First-principles data

## hydroxylated (101) face of α-cristobalite (SiO$_{2}$) bearing 4.9 Q³ silanols per nm², etch step (*CH2)SiF(CH3)2 + HCl(g) → *CH3 + SiClF(CH3)2(g) (HCl breaking the last Si-C back bond), computational cell spanning 1.63 nm² in the surface plane
HSE06-D3(BJ)//r2SCAN+rVV10 results
remark: r2SCAN+rVV10 missed its lab check on barriers
forward barrier from the adsorbed state: 1.82 eV
TS energy relative to isolated reactants: 1.41 eV
reverse activation energy relative to the adsorbed products: 2.46 eV

## monoclinic hafnium oxide (space group P2$_{1}$/c), Ta–N defect pair ($\mathrm{Ta_{Hf}}$–$\mathrm{N_{i}}$), charge +1, spin 1/2, about C1 symmetry, nucleus: O with 2 Hf at 2.07 Å and 1 Ta at 2.09 Å, 2.61 Å from the atom with the most spin
r2SCAN on HSE06 geometries results
remark: this charge is never the stable one; the sign means little, as η is near 1
C$_{Q}$(¹⁷O): -1.35 MHz